Ta3NbV2N3 [P1] / r2SCAN / average bond length from V to its 3 closest atoms 2.073 Å
WNbVCrC3 [Pm] / r2SCAN / average bond length from V to its 3 closest atoms 2.021 Å / average bond length from Cr to its 3 closest atoms 1.996 Å